Simulation summary

NF$_{3}$·HF in Cm, #8, no spin; r2SCAN+rVV10; formation energy -0.9 eV/atom
ZnAu$_{2}$O$_{4}$ (zinc gold oxide) in I4$_{1}$/amd, #141; r²SCAN; formation energy -0.5 eV/atom
intermetallic Fe$_{3}$Ni in Pm$\bar{3}$n, #223; r²SCAN; formation energy 0.0 eV/atom
LiGaS2 in Pna21; HSE; formation energy -1.2 eV/atom
Li$_{2}$CuSb (lithium copper antimonide) in Cmcm, #63; r²SCAN; formation energy -0.5 eV/atom
Tl$_{4}$BaSe$_{7}$ (thallium barium selenide) in P42$_{1}$2, #90; r2SCAN+rVV10; formation energy -0.6 eV/atom
LiAl$_{6}$Si (lithium aluminum silicide) in R$\bar{3}$m, #166; r2SCAN+rVV10; formation energy 0.1 eV/atom
intermetallic Pd$_{8}$Zn$_{9}$ in Immm, #71; r²SCAN; formation energy -0.6 eV/atom
phosphorus trifluoride in Pnma, #62; r2SCAN+rVV10; formation energy -2.5 eV/atom
Mn2TiO6 in P42/mnm; r²SCAN; formation energy -2.4 eV/atom
intermetallic CsHf$_{3}$Bi$_{5}$ in P6/mmm, #191; r²SCAN; formation energy -0.3 eV/atom
Ra$_{2}$TiO$_{4}$ (radium titanium oxide) in P2$_{1}$/c, #14; r²SCAN; formation energy -3.2 eV/atom